| crystal | space group | theory | remark | net magnetic moment μ [μ_B/atom] |
|---|---|---|---|---|
| delta-TiH2 | Fm-3m, #225 | HSE06 | - | 0.1 |
| AuCu3-type TmPt3 | - | OFR2 | 4f moments left out | 0.0 |
| Mn2O3 | Pbca | r²SCAN0 | in its own antiferromagnetic order | 0.0 |
| Eu9MgB20O41S2 | P6_3/m, #176 | BLYP | - | 0.8 |
| BaV6O11 | P6_3/mmc, #194 | r2SCAN | - | 0.6 |
| HfMo2 | Fd-3m, #227 | rVV10 | - | 0.0 |
| La3Si2 | P4/mbm, #127 | rev-vdW-DF2 | - | 0.0 |
| TaMn2 | P63/mmc | PBE0 | in its own antiferromagnetic order | 0.0 |